Computed values

We ran PBEsol on hexagonal Mn2SeTe (P-6m2) (under uniaxial strain of -1.2% in the [0001] direction) and found that its average transverse strain is 0.402 %.
When tetragonal Ag2CaH2Cl2 (P4/mmm) is calculated with PBE+D4, the volume per atom is 20.7 Å³/atom.